Computed values

We ran r2SCAN with HSE06's shift on amorphous Hf-Ta-Al-O (cation ratio Hf:Ta:Al = 75:15:10) (remark: a learned potential made the glass) and found that its calculated optical gap E_opt from Tauc extrapolation is 5.13 eV and its optical constant n at 633 nm is 2.089. We ran r²SCAN on amorphous Ga-Sn-O (cation ratio Ga:Sn = 71:29) (remark: a learned potential made the glass) and found that its DC dielectric constant is 12.6. We ran r2SCAN with HSE06's shift on amorphous Se-As-Ge-Te (17 at.% As, 14 at.% Ge and 12 at.% Te, balance Se) (remark: a learned potential made the glass; this method failed a lab check: Tauc gap, between like materials) and found that its calculated optical gap E_opt from Tauc extrapolation is 1.39 eV. We ran r2SCAN+rVV10 on amorphous Ta89Sc11 oxide (remark: a learned potential made the glass) and found that its mass per unit volume is 7.288 g/cm³, its Young's modulus of elasticity is 96.1 GPa, its mean cationic coordination number ⟨CN⟩ is 5.77, its average bond distance is 1.983 Å and its E_form is -3.09 eV per atom. When amorphous Ga78In10Sn7Zn5 oxide is calculated with r2SCAN with HSE06's shift (remark: a learned potential made the glass), the optical constant n at 633 nm is 1.933. When amorphous Si63Al37 oxynitride with 44% N is calculated with r²SCAN (remark: a learned potential made the glass), the DC dielectric constant is 7.64. When amorphous Ge-Se-As (39 at.% Se and 22 at.% As, balance Ge) is calculated with r2SCAN+rVV10 (remark: a learned potential made the glass), the mass per unit volume is 4.751 g/cm³, the Young's modulus of elasticity is 30.6 GPa, the CN_avg is 3.01, the average bond distance is 2.456 Å and the E_form is -0.0624 eV per atom. We ran r²SCAN on amorphous Al47Hf39Si14 oxide (remark: a learned potential made the glass) and found that its DC dielectric constant is 12.6. When amorphous Sn77Ga13Si10 oxide is calculated with r2SCAN+rVV10 (remark: a learned potential made the glass), the mass per unit volume is 6.097 g/cm³, the Young's modulus of elasticity is 123 GPa, the mean cationic coordination number ⟨CN⟩ is 5.59, the average bond distance is 2.016 Å and the E_form is -1.88 eV per atom. When amorphous Si₂₂.₁Al₇.₇Zr₃.₇B₃.₃O₅₃N₁₀.₁ is calculated with r2SCAN+rVV10 (remark: a learned potential made the glass), the mass per unit volume is 2.788 g/cm³, the Young's modulus of elasticity is 100 GPa, the mean cationic coordination number ⟨CN⟩ is 4.09, the average bond distance is 1.726 Å and the E_form is -2.67 eV per atom. We ran r²SCAN on amorphous Si-B-Li-O (cation ratio Si:B:Li = 54:35:11) (remark: a learned potential made the glass) and found that its DC dielectric constant is 4.33. When amorphous Si78Zr22 oxynitride with 76% N is calculated with r2SCAN with HSE06's shift (remark: a learned potential made the glass), the calculated optical gap E_opt from Tauc extrapolation is 3.59 eV and the optical constant n at 633 nm is 2.144.